Simulation summary

compound & space group & case & theory & mean radial displacement of the defect's first coordination shell (positive outward) [Å] & maximum atomic displacement in the host lattice [Å] \\
\hline
cubic CrTaV$_{4}$ & F-43m, cubic & neutral antisite Cr on the vanadium sublattice, 24-atom cell & DFT-PBE & -0.027 & 0.031 \\
monoclinic S$_{2}$Te$_{3}$Zn$_{5}$ & Cm, monoclinic & neutral antisite Zn on the Te sublattice (site 3 of 3), 30-atom cell & DFT-PBEsol & -0.169 & 0.815 \\
tetragonal CoNiPt & I4mm, tetragonal & neutral antisite Ni on the Co sublattice, 27-atom cell & DFT-PBEsol & 0.015 & 0.046 \\
orthorhombic Si$_{7}$Sn & Pmm2, orthorhombic & neutral vacancy on the Sn sublattice, 32-atom cell & DFT-PBE & -0.354 & 0.637 \\
orthorhombic Pt$_{3}$Ti & Cmmm, orthorhombic & neutral vacancy on the Pt sublattice (site 2 of 2), under -0.5% of biaxial strain in the (110) plane, 32-atom cell & DFT-PBEsol & -0.055 & 0.081 \\
orthorhombic GeO$_{8}$SiSn$_{2}$ & Pmmm, orthorhombic & neutral antisite Ge on the Sn sublattice (site 1 of 2), 24-atom cell & DFT-PBE & -0.094 & 0.128 \\
luzonite AlGa3As4 & P-43m & neutral Al vacancy, 64-atom cell & DFT-r2SCAN & -0.194 & 0.194 \\
LiMg2Pt & Fm-3m & neutral Li vacancy, 32-atom cell & DFT-r2SCAN & -0.101 & 0.101 \\
triclinic Ge$_{3}$N$_{16}$Si$_{9}$ & P1, triclinic & neutral antisite Ge on the Si sublattice (site 9 of 9), 28-atom cell & DFT-PBE & 0.084 & 0.095 \\
ScAl3N4 & Pm-3m & neutral Al-on-Sc antisite, 32-atom cell & DFT-r2SCAN & -0.083 & 0.083 \\
InGaAlP3 & P3m1 & neutral Ga vacancy (site 1 of 2), 36-atom cell & DFT-PBE & -0.036 & 0.088 \\
tetragonal KMgP & P4/nmm, tetragonal & neutral vacancy on the Mg sublattice, 24-atom cell & DFT-PBEsol & 0.088 & 0.115 \\
δ-NbNi$_{3}$ & - & neutral vacancy on the Ni sublattice (site 1 of 2), 32-atom cell & DFT-PBEsol & -0.019 & 0.068 \\
orthorhombic HfO$_{5}$W & Pmma, orthorhombic & neutral antisite Hf on the W sublattice, 28-atom cell & DFT-PBEsol & 0.107 & 0.307 \\
VTaSe4 & P-6m2 & neutral Ta vacancy, 24-atom cell & PBE+D3(BJ) & -0.016 & 0.092 \\
Hg2ZnTe3 & C2 & neutral Hg vacancy, under -2% of biaxial strain in the (100) plane (on the ordered crystal's own axes), 24-atom cell & DFT-PBEsol & -0.195 & 0.637 \\
rhombohedral Au$_{5}$Sn & R32, rhombohedral & neutral vacancy on the Au sublattice (next to 9 Au and 3 Sn), 24-atom cell & DFT-r2SCAN & -0.068 & 0.148 \\
orthorhombic Br$_{3}$Cl$_{3}$Ru$_{2}$ & Amm2, orthorhombic & neutral vacancy on the Br sublattice (site 2 of 2), 32-atom cell & rVV10 & 0.115 & 0.189 \\
triclinic Al$_{2}$Ga$_{4}$InSb$_{7}$ & P1, triclinic & neutral vacancy on the Ga sublattice (site 4 of 4), 28-atom cell & DFT-PBE & -0.321 & 0.426 \\
monoclinic GeN$_{8}$Si$_{4}$Sn & Pm, monoclinic & neutral antisite Sn on the Si sublattice (site 1 of 4), 28-atom cell & DFT-PBEsol & 0.202 & 0.252 \\
hexagonal S$_{4}$TaW & P-6m2, hexagonal & neutral vacancy on the S sublattice (next to 3 Ta), 24-atom cell & rev-vdW-DF2 & 0.151 & 0.319 \\
cubic CaNa$_{3}$Se$_{4}$Y & P-43m, cubic & neutral antisite Ca on the Y sublattice, 36-atom cell & DFT-r2SCAN & 0.150 & 0.150 \\
In3Ga2P4As & Cm & neutral Ga vacancy (next to 4 P), 30-atom cell & DFT-PBEsol & -0.173 & 0.591 \\
hexagonal InNTiZr & P-6m2, hexagonal & neutral antisite In on the Ti sublattice, 32-atom cell & DFT-PBE & 0.106 & 0.138 \\
rhombohedral Al$_{5}$CuNi & R3m, rhombohedral & neutral antisite Ni on the Cu sublattice, 28-atom cell & DFT-PBEsol & -0.022 & 0.049 \\
trigonal MoNbS$_{2}$Se$_{2}$ & P3m1, trigonal & neutral antisite S on the Nb sublattice, under -0.8% of biaxial strain in the (0001) plane, 24-atom cell & PBE+D3(BJ) & 0.096 & 0.247 \\
paraelectric antimony sulfoiodide & Pnma, orthorhombic & neutral vacancy on the S sublattice, 24-atom cell & r2SCAN+D3(BJ) & -0.130 & 0.484 \\
orthorhombic lanthanum tantalate & - & neutral vacancy on the O sublattice (site 2 of 4), 24-atom cell & DFT-PBEsol & -0.054 & 0.111 \\
trigonal Al$_{3}$As$_{8}$Ga$_{5}$ & P3m1, trigonal & neutral antisite Ga on the Al sublattice (site 3 of 3), 48-atom cell & DFT-PBE & 0.013 & 0.019 \\
monoclinic InN$_{2}$Sc & P2/m, monoclinic & neutral antisite Sc on the In sublattice (site 1 of 2), 24-atom cell & DFT-r2SCAN & -0.041 & 0.077 \\
H-phase AlCTi$_{2}$ & - & neutral antisite Al on the Ti sublattice, 32-atom cell & DFT-PBE & 0.026 & 0.026 \\
Nb2W2Se5Te3 & P3m1 & neutral Nb-on-W antisite (site 2 of 2), 36-atom cell & rev-vdW-DF2 & 0.035 & 0.056 \\